DFT results

β-silicon carbide, Ni interstitial, electrically neutral by DFT-r2SCAN -> on-site force constant of Ni (in any direction) 13.9 eV/Å²